unsupported (110) nanosheet comprising 6 cationic layers of orthorhombic Pbcn-Hf₀.₅Zr₀.₅O₂, indexed with a = 5.0 Å, b = 5.7 Å, c = 5.2 Å, alternating Hf/Zr layers, no adsorbates; one-shot HSE06 on r²SCAN+rVV10 orbitals and geometries (remark: not checked against measurements; the k-mesh can miss a band edge); electron affinity from the bulk CBM, averaged over both surfaces: 1.25 eV